DD-r2SCAN predicts that Al on Si's site in α-quartz SiO2 [P3221] (net spin 2 μB at charge +1 and 1 μB at charge 0) (remark: such values missed their lab check) has a photon energy of vertical emission on electron capture at charge +1, if radiative of 6.94 eV, a vertical defect-to-conduction-band transition energy, initial charge 0 of 10.20 eV, a vertical emission energy for radiative hole capture at charge state 0 of 0.38 eV and a vertical absorption energy for exciting a valence band electron to the defect at charge +1 of 3.64 eV.